Task: estimate the TASK result for an N DB with three Ga back bonds near the HfO2/(0001) GaN interface (1.3 Å deep in GaN, interface 2, N-face (000-1) GaN/HfO2) (remark: one site in one model; shallow levels aren't counted; the defect moves or rebonds away from this site).
Answer: lowest-energy charge state with the Fermi level at the GaN valence band edge 1 e and equilibrium charge state with E_F at the conduction band edge of GaN -1 e